Within ωB97X-D3(BJ), the reaction of NbH$_3$F$_2$ with H$_2$ to form NbH$_4$F and HF in the gas phase is found to have a Nb-H distance (new bond in the first product) of 1.70 Å, a Nb-H Mayer bond order (new bond in the first product) of 0.95, a Hirshfeld charge on the Nb in the first product of 0.75 e, a H-F distance (new bond in the second product) of 0.93 Å and a H-F Mayer bond order (new bond in the second product) of 0.97.